First-principles data

Q: What does M06-SX give for Ag2HgSiOTeSe2 [Cm] (remark: doubtful: it includes the strain energy of another functional's geometry)?
A: The excess enthalpy over a mechanical mixture of Cm Ag2HgSiOTe3 and Cm Ag2HgSiOSe3 is 5.841 meV/atom.